Calculated properties

* AgTaCl6 in R-3, +1.5% biaxial strain in the (0001) plane: HSE06 (remark: without LO-TO splitting) highest zone-center phonon 380 cm-1